Computed values

HSE06 + spin-orbit coupling predicts that the In₀.₁₈₇₅Al₀.₆₈₇₅Ga₀.₁₂₅As/GaAsP (P fraction 0.1875) interface on GaAs(001) has a conduction-band edge of GaAs₀.₈₁₂₅P₀.₁₈₇₅ above that of In₀.₁₈₇₅Al₀.₆₈₇₅Ga₀.₁₂₅As of -0.125 eV, a valence-band edge of In₀.₁₈₇₅Al₀.₆₈₇₅Ga₀.₁₂₅As above that of GaAs₀.₈₁₂₅P₀.₁₈₇₅ of -0.259 eV, a computed band gap Eg of In₀.₁₈₇₅Al₀.₆₈₇₅Ga₀.₁₂₅As of 1.84 eV and a computed band gap Eg of GaAs₀.₈₁₂₅P₀.₁₈₇₅ of 1.46 eV.

r²SCAN+rVV10 with HSE06 band edges gives a film of Fm3̄m SnTe(100) on Pm3̄m BaSnO₃(100) a valence-band edge of SnTe above that of BaSnO₃ of 3.37 eV and a conduction-band edge of SnTe above that of BaSnO₃ of 1.04 eV.